First-principles data

[HSE06-D3(BJ)//r2SCAN+rVV10] Si(111), with one H on each top Si atom, etch step (*Si)GeCl3 → *SiCl + GeCl2(g) (GeCl2 leaving), 1.15 nm² cell (remark: its k-points omit Γ, so the gap may be too wide): lowest unoccupied orbital energy ε_LUMO of the slab relative to E_vac (post-step, any volatile product removed) = -3.65 eV
[HSE06-D3(BJ)//r2SCAN+rVV10] amorphous SiO2 surface with 4.1 OH groups per square nanometer, reaction O-H* + Si2H6 → O-SiH2(SiH3)* + H2 (first ligand exchange), cell area 1.45 nm² (remark: one patch of a glass that a learned potential made): lowest unoccupied orbital energy of the slab on the vacuum scale after the step, once any gaseous product has left = -1.70 eV
[HSE06-D3(BJ)//r2SCAN+rVV10] Ge(100)-(2×1), with one H on each dimer atom, etch step (*Ge)2GeF2 + HF(g) + H2O(g) → (*Ge)GeF3 + *GeH + H2O(g) (HF breaking the Ge-Ge back bond, with H2O as the proton's relay; once the site has reacted with 1 HF), 1.28 nm² cell (remark: its k-points omit Γ, so the gap may be too wide): lowest unoccupied orbital energy ε_LUMO of the slab relative to E_vac (post-step, any volatile product removed) = -3.82 eV